Computed values

When the aqueous oxidation of the In-P bond of InCl2(H2O)-PH2 (a cluster model of InP) by H2O2 (3 further explicit waters, etchant at 1 mol/L, multistep oxidation) is calculated with LC-ωPBE-D3(BJ)/SMD//B3LYP-D4 (remark: this method missed its lab check; the metal has fewer neighbors than in many solids, so may react far more easily than its film; the metal may hold too few waters; ωB97M-V's barriers on metals are below measured ones), the Gibbs free energy barrier at 25 °C (largest rise from the reactants or any preceding minimum) is 126.0 kJ/mol and the log10(k_Eyring/s⁻¹) per bond at 25 °C with 1 mol/L etchant is -9.3.
We ran r2SCAN-D4/SMD//B3LYP-D4 on the aqueous cleavage of the Si-N bond of SiF3-NHSiH3 (a cluster model of silicon nitride) by H3PO4 (3 further explicit waters, etchant at 1 mol/L, associative path) (remark: this method missed its lab check; ωB97M-V's Si-N barriers are far below those from measured etch rates) and found that its Gibbs free energy barrier at 25 °C (largest rise from the reactants or any preceding minimum) is 38.8 kJ/mol and its log10(k_Eyring/s⁻¹) per bond at 25 °C with 1 mol/L etchant is 6.0.
When the aqueous cleavage of the Ge-Ge bond of GeH2(GeH3)-GeH3 (a cluster model of germanium) by HO2⁻ (keeping its O-O bond) (3 additional explicit waters, etchant concentration 1 mol/L, associative mechanism, alternative to the lowest-energy path located) is calculated with PBE0-D3(BJ)/SMD//B3LYP-D4 (remark: this method missed its lab check; rough, as a constrained structure stands in for a saddle; ωB97M-V's barriers for Ge and SiGe are far above those from measured etch rates), the Gibbs free energy barrier at 25 °C (largest rise from the reactants or any preceding minimum) is 106.9 kJ/mol.
When the aqueous cleavage of the Si-N bond of Si(NH2)2F-NHSiH3 (a cluster model of silicon nitride) by H3PO4 with H3O⁺ (3 further explicit waters, etchant at 1 mol/L, its parts already together, an alternative to the lowest path found, associative path) is calculated with ωB97M-V/C-PCM//B3LYP-D4 (remark: this method missed its lab check; ωB97M-V's Si-N barriers are far below those from measured etch rates), the Gibbs free energy barrier at 25 °C (largest rise from the reactants or any preceding minimum) is 65.2 kJ/mol.
We ran LC-ωPBE-D3(BJ)/SMD//B3LYP-D4 on the aqueous cleavage of the Si-Si bond of Si(OH)3-SiH3 (a cluster model of silicon) by HF (no further explicit waters, etchant at 1 mol/L, direct path with no adduct) (remark: this method missed its lab check) and found that its Gibbs free energy barrier at 25 °C (largest rise from the reactants or any preceding minimum) is 166.1 kJ/mol and its log10(k_Eyring/s⁻¹) per bond at 25 °C with 1 mol/L etchant is -16.3.
When the aqueous cleavage of the Zr-O bond of ZrF3-OZr(OH)3 (a cluster model of ZrO2) by acid hydrolysis with H3O⁺ (3 further explicit waters, etchant at 1 mol/L, hydrolysis) is calculated with LC-ωPBE-D3(BJ)/SMD//B3LYP-D4 (remark: this method missed its lab check; the metal has fewer neighbors than in many solids, so may react far more easily than its film; the metal may hold too few waters; ωB97M-V's barriers on metals are below measured ones; forms with a further bridge, which can be much lower, were left out), the Gibbs free energy barrier at 25 °C (largest rise from the reactants or any preceding minimum) is 51.7 kJ/mol and the log10(k_Eyring/s⁻¹) per bond at 25 °C with 1 mol/L etchant is 3.7.
We ran LC-ωPBE-D3(BJ)/SMD//B3LYP-D4 on the aqueous cleavage of the Si-O bond of Si(OH)3-OH by OH⁻ (extra explicit waters: 3, etchant: 1 M, mechanism: associative) (remark: this method missed its lab check) and found that its Gibbs free energy barrier at 25 °C (largest rise from the reactants or any preceding minimum) is 49.8 kJ/mol and its log10(k_Eyring/s⁻¹) per bond at 25 °C with 1 mol/L etchant is 4.1.
We ran r2SCAN-D4/SMD//B3LYP-D4 on the aqueous Ge(OH)3-Cl + H3PO4 reaction (Ge-Cl cleavage) (extra explicit waters: 3, etchant: 1 M, mechanism: associative) (remark: this method missed its lab check) and found that its Gibbs free energy barrier at 25 °C (largest rise from the reactants or any preceding minimum) is 20.4 kJ/mol and its log10(k_Eyring/s⁻¹) per bond at 25 °C with 1 mol/L etchant is 9.2.
We ran PBE0-D3(BJ)/SMD//B3LYP-D4 on the aqueous cleavage of the Ge-Ge bond of Ge(GeH3)(SiH3)(OH)-GeH3 (a cluster model of SiGe) by F⁻ (3 further explicit waters, etchant at 1 mol/L, direct path with no adduct) (remark: this method missed its lab check; ωB97M-V's barriers for Ge and SiGe are far above those from measured etch rates) and found that its Gibbs free energy barrier at 25 °C (largest rise from the reactants or any preceding minimum) is 131.5 kJ/mol and its log10(k_Eyring/s⁻¹) per bond at 25 °C with 1 mol/L etchant is -10.2.
When Ge-Si bond oxidation in SiGe (modeled as a GeH(SiH3)(OH)-SiH3 cluster) by peracetic acid (PAA) in aqueous solution (with 3 extra water molecules treated explicitly, 1 mol L⁻¹ etchant, oxidation via a multistep mechanism) is calculated with ωB97M-V/C-PCM//B3LYP-D4 (remark: this method missed its lab check; ωB97M-V's barriers for Ge and SiGe are far above those from measured etch rates), the Gibbs free energy barrier at 25 °C (largest rise from the reactants or any preceding minimum) is 90.3 kJ/mol and the log10(k_Eyring/s⁻¹) per bond at 25 °C with 1 mol/L etchant is -3.0.
When the aqueous cleavage of the Si-N bond of Si(OH)2-NH in the ring Si(OH)2NH(SiH2NH)2 (a cluster model of silicon nitride) by OH⁻ (3 further explicit waters, etchant at 1 mol/L, associative path) is calculated with r2SCAN-D4/SMD//B3LYP-D4 (remark: this method missed its lab check; ωB97M-V's Si-N barriers are far below those from measured etch rates), the Gibbs free energy barrier at 25 °C (largest rise from the reactants or any preceding minimum) is 49.4 kJ/mol and the log10(k_Eyring/s⁻¹) per bond at 25 °C with 1 mol/L etchant is 4.1.
We ran ωB97M-V/C-PCM//B3LYP-D4 on the aqueous cleavage of the Si-C bond of Si(OH)3-CH2NH2 (a cluster model of a low-k film, as made or after a plasma) by acid hydrolysis with H3O⁺ (3 further explicit waters, etchant at 1 mol/L, associative path) (remark: this method missed its lab check) and found that its Gibbs free energy barrier at 25 °C (largest rise from the reactants or any preceding minimum) is 162.2 kJ/mol and its log10(k_Eyring/s⁻¹) per bond at 25 °C with 1 mol/L etchant is -15.6.
We ran r2SCAN-D4/SMD//B3LYP-D4 on the aqueous cleavage of the Si-H bond of Si(NH2)3-H (a cluster model of hydrogen-rich nitride or polysilazane) by OH⁻ (extra explicit waters: 3, etchant: 1 M, mechanism: associative) (remark: this method missed its lab check) and found that its Gibbs free energy barrier at 25 °C (largest rise from the reactants or any preceding minimum) is 55.2 kJ/mol and its log10(k_Eyring/s⁻¹) per bond at 25 °C with 1 mol/L etchant is 3.1.
When the aqueous cleavage of the Ge-S bond of Ge(OH)3-SGeH3 (a cluster model of sulfur-passivated germanium) by acid hydrolysis with H3O⁺ (3 additional explicit waters, etchant concentration 1 mol/L, associative mechanism, alternative to the lowest-energy path located) is calculated with r2SCAN-D4/SMD//B3LYP-D4 (remark: this method missed its lab check; probably too high, as the hydronium must stay beside the bond), the Gibbs free energy barrier at 25 °C (largest rise from the reactants or any preceding minimum) is 88.6 kJ/mol.
When the wet-etch step in which HF in water breaks the Si-Ge bond of the SiGe cluster model Si(SiH3)2(OH)-GeH3 (extra explicit waters: 3, etchant: 1 M, mechanism: associative) is calculated with LC-ωPBE-D3(BJ)/SMD//B3LYP-D4 (remark: this method missed its lab check; ωB97M-V's barriers for Ge and SiGe are far above those from measured etch rates), the Gibbs free energy barrier at 25 °C (largest rise from the reactants or any preceding minimum) is 93.3 kJ/mol and the log10(k_Eyring/s⁻¹) per bond at 25 °C with 1 mol/L etchant is -3.5.
When water-induced Si–C bond rupture in a low-κ organosilicate modeled as a Si(OSiH3)(OH)2-CH3 cluster in aqueous solution (in pure water, 3 extra waters treated explicitly, direct reaction without adduct formation, not the most favorable pathway found) is calculated with LC-ωPBE-D3(BJ)/SMD//B3LYP-D4 (remark: this method missed its lab check), the Gibbs free energy barrier at 25 °C (largest rise from the reactants or any preceding minimum) is 203.5 kJ/mol.
When Ge–Si oxidation by ClO⁻(aq) in SiGe modeled as the Ge(SiH3)(OH)2-SiH3 cluster (extra explicit H2O: 3, etchant: 1 M, path: alternative to the lowest found, mechanism: one-step oxidation) is calculated with r2SCAN-D4/SMD//B3LYP-D4 (remark: this method missed its lab check; ωB97M-V's barriers for Ge and SiGe are far above those from measured etch rates), the Gibbs free energy barrier at 25 °C (largest rise from the reactants or any preceding minimum) is 20.7 kJ/mol.
We ran PBE0-D3(BJ)/SMD//B3LYP-D4 on F⁻ attack on a SiH(GeH3)(OH)-GeH3 cluster representing SiGe with Si–Ge bond rupture in aqueous medium (extra explicit waters: 3, etchant: 1 M, mechanism: associative) (remark: this method missed its lab check; ωB97M-V's barriers for Ge and SiGe are far above those from measured etch rates) and found that its Gibbs free energy barrier at 25 °C (largest rise from the reactants or any preceding minimum) is 43.4 kJ/mol and its log10(k_Eyring/s⁻¹) per bond at 25 °C with 1 mol/L etchant is 5.2.
When the aqueous cleavage of the Si-O bond of Si(OPO(OH)2)(OSiH3)2-OSiH3 (a cluster model of SiO2) by OH⁻ (3 additional explicit waters, etchant concentration 1 mol/L, associative mechanism, alternative to the lowest-energy path located) is calculated with ωB97M-V/SMD//B3LYP-D4 (remark: this method missed its lab check), the Gibbs free energy barrier at 25 °C (largest rise from the reactants or any preceding minimum) is 48.5 kJ/mol.
We ran PBE0-D3(BJ)/SMD//B3LYP-D4 on HF-induced Si–O scission of Si(NHSiH3)2(OH)-OSiH3 (SiON cluster model) in water (extra explicit waters: 3, etchant: 1 M, mechanism: associative) (remark: this method missed its lab check) and found that its Gibbs free energy barrier at 25 °C (largest rise from the reactants or any preceding minimum) is 55.4 kJ/mol and its log10(k_Eyring/s⁻¹) per bond at 25 °C with 1 mol/L etchant is 3.1.
When the aqueous cleavage of the Ti-N bond of Ti(NH2)3-NHTi(NH2)3 (a cluster model of a nitrogen-rich nitride of Ti) by F⁻ (microsolvated by 3 extra waters, 1 mol/L etchant, metal binds the entering ligand first) is calculated with r2SCAN-D4/SMD//B3LYP-D4 (remark: this method missed its lab check; rough, as its top isn't a saddle; the metal has fewer neighbors than in many solids, so may react far more easily than its film; the metal may hold too few waters; ωB97M-V's barriers on metals are below measured ones; forms with a further bridge, which can be much lower, were left out), the Gibbs free energy barrier at 25 °C (largest rise from the reactants or any preceding minimum) is 31.3 kJ/mol and the log10(k_Eyring/s⁻¹) per bond at 25 °C with 1 mol/L etchant is 7.3.
We ran r2SCAN-D4/SMD//B3LYP-D4 on the aqueous cleavage of the Si-O bond of Si(OH)3-OH by HF with acetic acid (3 extra explicit H2O, [preassociated etchant] = 1 M, associative mechanism) (remark: this method missed its lab check) and found that its Gibbs free energy barrier at 25 °C (largest rise from the reactants or any preceding minimum) is 39.1 kJ/mol and its log10 of the Eyring rate constant per bond (s⁻¹) at 25 °C and 1 M preassociated etchant is 5.9.
When water-induced B–O bond scission in aqueous B(OH)2-OB(OH)2 (a molecular model of B2O3) (microsolvated by 3 additional waters, in pure water, associative channel, not the lowest located) is calculated with r2SCAN-D4/SMD//B3LYP-D4 (remark: this method missed its lab check), the Gibbs free energy barrier at 25 °C (largest rise from the reactants or any preceding minimum) is 37.3 kJ/mol.
We ran ωB97M-V/SMD//B3LYP-D4 on In–O scission by 2 HF(aq) in the In(OH)2(H2O)-OIn(OH)2(H2O) cluster representing In2O3 (microsolvated by 3 additional waters, etchant at 1 mol L⁻¹ with its components already associated, alternative to the lowest-energy path found, new group first adds to the metal) (remark: this method missed its lab check; the metal has fewer neighbors than in many solids, so may react far more easily than its film; the metal may hold too few waters; ωB97M-V's barriers on metals are below measured ones; forms with a further bridge, which can be much lower, were left out) and found that its Gibbs free energy barrier at 25 °C (largest rise from the reactants or any preceding minimum) is 42.4 kJ/mol.